DFT results

Within DFT (r2SCAN), Lu₃NiGa₂Ge₃ (space group P-62m) is found to have a ΔEf of -0.59 eV/atom.
Rb₄GaI₅ (space group I4) was studied in DFT (LDA) (remark: doubtful: it includes the strain energy of another functional's geometry), where its ΔEf equals -1.63 eV/atom.
Within DFT-PBEsol, SrAlGaS₄ (space group I222) is found to have a ΔEf of -1.32 eV/atom.
RhNbO₄ (space group P2/c) was studied in BEEF-vdW (remark: doubtful: it includes the strain energy of another functional's geometry), where its ΔEf equals -1.84 eV/atom.